First-principles data

Calculations on Ge_Si-Zn_Si in Si (charge +1, spin 3/2, about C3v symmetry, nucleus: Si with 3 Si at 2.35 to 2.36 Å and 1 Ge at 2.39 Å, 3.95 Å from the atom with the most spin, mean of 3 alike) with r2SCAN on HSE06 geometries (remark: the ground state is unsure; probably depends on the cell's size; sensitive to the k-mesh; the isotropic part lacks core polarization) yield an isotropic ²⁹Si hyperfine parameter A_iso of -1.77 MHz and a ²⁹Si dipolar hyperfine coupling T (A∥ = a_iso + 2T) of -1.44 MHz.